Crystal & Symmetry & Theory & Remark & Mixing energy relative to Al$_2$BNP$_2$ and Al$_2$BNAs$_2$ in the Cm structure [meV atom⁻¹] \\
\hline
Al$_2$BNAsP & Cm & LDA & doubtful: it includes the strain energy of another functional's geometry & -3.628 \\